| Formula | Case | Theory | Remark | Result |
|---|---|---|---|---|
| rearranged form of amorphous InGaZnO4 with OH, then modified (OH replaced by Br: 5.2 per nm²) | recoil ejection of GaBr from the surface, kick along the outward normal to the group GaBr as a whole with ligands that it shared with its neighbours, which has 4 Ga-O and 1 Br-In bonds to the surface and whose Ga lies 2.33 Å below the highest atom, 1.16 nm² cell at 0 K, one trajectory after a recoil of 16.91 eV | r2SCAN molecular dynamics | a learned potential made the glass | increase in potential energy at t = 11.8 fs 1.67 eV; increase in potential energy at t = 23.8 fs 3.03 eV; increase in potential energy at t = 37.3 fs 4.07 eV; increase in potential energy at t = 50.8 fs 4.75 eV; increase in potential energy at t = 65.8 fs 4.94 eV; increase in potential energy at t = 80.8 fs 6.29 eV |
| F-modified Al(111) (3.6 F nm⁻² added to the bare surface) | recoil ejection of AlF from the surface, kick along the outward normal to the group AlF as a whole with ligands that it shared with its neighbours, which has 8 Al-Al and 1 F-Al bonds to the surface and whose Al lies 3.72 Å below the highest atom, 0.83 nm² cell at 0 K, one trajectory after a recoil of 4.942 eV | r2SCAN molecular dynamics | - | increase in potential energy at t = 155.97 fs 3.66 eV; increase in potential energy at t = 208.27 fs 3.59 eV |
| initially bare monoclinic HfO2(-111), then modified (added HBr: 0.8 per nm²) | recoil ejection of OH from the surface, kick along the outward normal to the group OH as a whole, which has 2 O-Hf bonds to the surface and whose O lies 1.11 Å below the highest atom, 1.31 nm² cell at 0 K, one trajectory after a recoil of 7.527 eV | r2SCAN molecular dynamics | - | increase in potential energy at t = 5.97 fs 1.15 eV; increase in potential energy at t = 12.69 fs 2.89 eV; increase in potential energy at t = 20.54 fs 4.15 eV; increase in potential energy at t = 29.46 fs 5.14 eV; increase in potential energy at t = 41.46 fs 5.78 eV; increase in potential energy at t = 54.62 fs 6.00 eV |
| α-quartz SiO2(0001) with 9.7 geminal silanols per nm², then modified (OH replaced by Cl: 9.7 per nm²) | recoil ejection of OSiCl3 from the surface, kick along the outward normal to the group OSiCl3 as a whole, which has 1 O-Si bond to the surface and whose O lies 2.95 Å below the highest atom, 1.44 nm² cell at 0 K, one trajectory after a recoil of 21.11 eV | r2SCAN molecular dynamics | - | increase in potential energy at t = 9.9 fs 1.43 eV; increase in potential energy at t = 20.25 fs 3.17 eV; increase in potential energy at t = 32.58 fs 5.54 eV; increase in potential energy at t = 45.79 fs 7.61 eV; increase in potential energy at t = 63.01 fs 10.34 eV; increase in potential energy at t = 82.93 fs 12.91 eV |
| bare amorphous Al$_{2}$O$_{3}$ | one impact of a neutral 15 eV Ar atom, incident along the normal, aimed at a point 0.1 Å from the middle of the widest gap between the top atoms, on a line that passes 0.60 Å from O 1.6 Å below the top and 1.78 Å from Al 1.7 Å below the top, slab at 0 K, depths below the host's highest atom, negative above it | r2SCAN molecular dynamics | one trajectory, not a mean; a learned potential made the glass | increase in potential energy at t = 110.6 fs 7.93 eV; increase in potential energy at t = 131.6 fs 7.11 eV; increase in potential energy at t = 149.6 fs 6.19 eV; increase in potential energy at t = 167.6 fs 5.43 eV; increase in potential energy at t = 185.6 fs 4.81 eV; increase in potential energy at t = 227.6 fs 4.34 eV |
| Si(100)-(2×1), with one Br on each dimer atom | one impact of a neutral 25 eV F atom, incident along the normal, on a line that passes 0.93 Å from Br 2.1 Å above the top and 0.70 Å from Si at the top, slab at 0 K, depths below the host's highest atom, negative above it | r2SCAN molecular dynamics | one trajectory, not a mean | increase in potential energy at t = 561.2 fs 9.45 eV |
| self-supported h-BN sheet one atomic layer thick | one impact of a neutral 25 eV Ne atom, incident along the normal, on a line that passes 0.71 Å from B at the top and 0.73 Å from N at the top, slab at 0 K, depths below the host's highest atom, negative above it | r2SCAN molecular dynamics | one trajectory, not a mean | increase in potential energy at t = 0.8 fs 0.00 eV; increase in potential energy at t = 5 fs 0.30 eV; increase in potential energy at t = 9.3 fs 2.98 eV; increase in potential energy at t = 14.7 fs 12.73 eV; increase in potential energy at t = 35.5 fs 14.29 eV; increase in potential energy at t = 52.9 fs 13.32 eV |
| free-standing SLG | one impact of a neutral 25 eV Cl atom, incident along the normal, on a line that passes 1.10 Å from C at the top and 1.11 Å from C at the top, slab at 0 K, depths below the host's highest atom, negative above it | r2SCAN molecular dynamics | one trajectory, not a mean | increase in potential energy at t = 52.9 fs 14.04 eV; increase in potential energy at t = 73 fs 9.70 eV; increase in potential energy at t = 90 fs 10.61 eV; increase in potential energy at t = 131.9 fs 9.63 eV |
| H-modified W(110) (3.5 H nm⁻² added to the bare surface) | recoil ejection of WH from the surface, kick along the outward normal to the group WH as a whole with ligands that it shared with its neighbours, which has 10 W-W and 2 H-W bonds to the surface and whose W lies 1.06 Å below the highest atom, 0.85 nm² cell at 0 K, one trajectory after a recoil of 10.88 eV | r2SCAN molecular dynamics | - | increase in potential energy at t = 174.62 fs 9.64 eV; increase in potential energy at t = 234.34 fs 9.82 eV; increase in potential energy at t = 305.45 fs 10.09 eV |
| p(2×2)-reconstructed Ge(100) slab (initially adsorbate-free, tilted dimers) with HF added at an areal density of 3.1 nm⁻² | recoil ejection of GeF from the surface, kick along the outward normal to the group GeF as a whole, which has 3 Ge-Ge bonds to the surface and whose Ge lies 1.66 Å below the highest atom, 1.28 nm² cell at 0 K, one trajectory after a recoil of 6.811 eV | r2SCAN molecular dynamics | - | increase in potential energy at t = 14.8 fs 0.87 eV; increase in potential energy at t = 29.8 fs 2.32 eV; increase in potential energy at t = 46.3 fs 3.27 eV; increase in potential energy at t = 67.3 fs 3.73 eV; increase in potential energy at t = 89.8 fs 3.97 eV; increase in potential energy at t = 115.3 fs 4.39 eV |
| S-modified Mo(100) (7.6 S nm⁻² added to the bare surface) | recoil ejection of MoS from the surface, kick along the outward normal to the group MoS as a whole with ligands that it shared with its neighbours, which has 9 Mo-Mo, 3 Mo-S and 4 S-Mo bonds to the surface and whose Mo lies 1.25 Å below the highest atom, 0.79 nm² cell at 0 K, one trajectory after a recoil of 10.25 eV | r2SCAN molecular dynamics | - | increase in potential energy at t = 145.3 fs 7.64 eV; increase in potential energy at t = 181.69 fs 7.79 eV; increase in potential energy at t = 223.14 fs 8.15 eV |
| bare Cu(111) | one impact of a neutral 50 eV Ar atom, incident along the normal, on a line that passes 1.39 Å from Cu at the top and 1.43 Å from Cu at the top, slab at 0 K, depths below the host's highest atom, negative above it | r2SCAN molecular dynamics | one trajectory, not a mean | increase in potential energy at t = 29.2 fs 17.66 eV; increase in potential energy at t = 38.8 fs 21.78 eV; increase in potential energy at t = 70.4 fs 19.72 eV; increase in potential energy at t = 108.5 fs 26.48 eV; increase in potential energy at t = 126.2 fs 26.44 eV; increase in potential energy at t = 160.7 fs 20.27 eV |
| reconstructed clean β-Si$_{3}$N$_{4}$(0001) | one impact of a neutral 25 eV O atom, incident along the normal, aimed at a point 0.1 Å from the highest Si atom, on a line that passes 0.10 Å from Si 0.6 Å below the top and 1.66 Å from N at the top, slab at 0 K, depths below the host's highest atom, negative above it | r2SCAN molecular dynamics | one trajectory, not a mean | increase in potential energy at t = 0.5 fs -0.11 eV; increase in potential energy at t = 4.1 fs -0.28 eV; increase in potential energy at t = 7.7 fs -0.72 eV; increase in potential energy at t = 11.3 fs -0.10 eV; increase in potential energy at t = 14.9 fs 17.17 eV; increase in potential energy at t = 18.8 fs 3.18 eV |
| TiN(100) surface without adsorbates | one impact of a neutral 5 eV O atom, incident along the normal, on a line that passes 1.08 Å from N at the top and 1.12 Å from Ti 0.2 Å below the top, slab at 0 K, depths below the host's highest atom, negative above it | r2SCAN molecular dynamics | the total energy wasn't well conserved; one trajectory, not a mean | increase in potential energy at t = 1.1 fs -0.43 eV; increase in potential energy at t = 8.7 fs -1.62 eV; increase in potential energy at t = 15.5 fs -3.35 eV; increase in potential energy at t = 23.1 fs 1.04 eV; increase in potential energy at t = 24.1 fs 1.75 eV; increase in potential energy at t = 34.8 fs -1.71 eV |
| bare tetragonal SrTiO3(001), TiO2-ended | recoil ejection of Sr from the surface, kick along the outward normal to the Sr atom, which has 12 Sr-O bonds to the surface and lies 1.85 Å below the highest atom, 1.21 nm² cell at 0 K, one trajectory after a recoil of 21.69 eV | r2SCAN molecular dynamics | - | increase in potential energy at t = 7.85 fs 0.93 eV; increase in potential energy at t = 16.09 fs 3.57 eV; increase in potential energy at t = 23.66 fs 4.85 eV; increase in potential energy at t = 33.55 fs 4.90 eV; increase in potential energy at t = 41.9 fs 5.77 eV; increase in potential energy at t = 51.72 fs 6.06 eV |
| Si$_{0.5}$Ge$_{0.5}$(100) with Si–OH and Ge–H on each dimer, the two orientations alternating along the row | recoil ejection of Si(OH) from the surface, kick along the outward normal to the group Si(OH) as a whole, which has 3 Si-Ge bonds to the surface and whose Si lies 2.10 Å below the highest atom, 1.22 nm² cell at 0 K, one trajectory after a recoil of 7.605 eV | r2SCAN molecular dynamics | - | increase in potential energy at t = 105.96 fs 5.59 eV; increase in potential energy at t = 131.4 fs 5.95 eV |
| AlN(10-10) slab whose top Al atoms each carry one F and whose top N atoms each carry one H | recoil ejection of H from the surface, kick along the outward normal to the H atom, which has 1 H-N bond to the surface and lies 0.64 Å below the highest atom, 0.93 nm² cell at 0 K, one trajectory after a recoil of 5.507 eV | r2SCAN molecular dynamics | - | increase in potential energy at t = 1.79 fs 2.07 eV; increase in potential energy at t = 4.32 fs 4.09 eV; increase in potential energy at t = 8.34 fs 4.88 eV; increase in potential energy at t = 14.13 fs 5.16 eV; increase in potential energy at t = 21.44 fs 5.19 eV |
| GaN(10-10) surface without adsorbates | recoil ejection of Ga from the surface, kick 25° from the outward normal at a random open azimuth to the Ga atom, which has 3 Ga-N bonds to the surface and lies 0.26 Å below the highest atom, 0.99 nm² cell at 0 K, one trajectory after a recoil of 10.73 eV | r2SCAN molecular dynamics | - | increase in potential energy at t = 105.38 fs 7.78 eV; increase in potential energy at t = 130.64 fs 8.10 eV |
| single-layer WSe$_{2}$ | one impact of a neutral 25 eV H atom, incident along the normal, aimed at a point 0.1 Å from the highest W atom, on a line that passes 1.84 Å from Se at the top and 1.87 Å from Se at the top, slab at 0 K, depths below the host's highest atom, negative above it | r2SCAN molecular dynamics | one trajectory, not a mean | increase in potential energy at t = 0.1 fs -0.07 eV; increase in potential energy at t = 1 fs -0.08 eV; increase in potential energy at t = 1.9 fs 0.07 eV; increase in potential energy at t = 2.9 fs 0.53 eV; increase in potential energy at t = 3.8 fs 0.51 eV; increase in potential energy at t = 4.7 fs 6.84 eV |
| fluorinated anatase TiO2(001), with 4.7 terminal F per nm² | recoil ejection of TiF from the surface, kick along the outward normal to the group TiF as a whole, which has 4 Ti-O bonds to the surface and whose Ti lies 1.45 Å below the highest atom, 1.28 nm² cell at 0 K, one trajectory after a recoil of 15.42 eV | r2SCAN molecular dynamics | - | increase in potential energy at t = 94.18 fs 11.12 eV; increase in potential energy at t = 111.55 fs 10.29 eV; increase in potential energy at t = 131.7 fs 11.55 eV |
| monolayer of MoS2, then modified (S replaced by 2 O: 11.5 per nm²) | recoil ejection of MoO4 from the surface, kick along the outward normal to the group MoO4 as a whole with ligands that it shared with its neighbours, which has 2 Mo-O and 3 O-Mo bonds to the surface and whose Mo lies 1.85 Å below the highest atom, 1.40 nm² cell at 0 K, one trajectory after a recoil of 24.06 eV | r2SCAN molecular dynamics | - | increase in potential energy at t = 85.38 fs 9.77 eV; increase in potential energy at t = 101.88 fs 10.48 eV; increase in potential energy at t = 118.45 fs 11.54 eV; increase in potential energy at t = 141.22 fs 12.12 eV; increase in potential energy at t = 164.05 fs 12.53 eV; increase in potential energy at t = 173.51 fs 12.48 eV |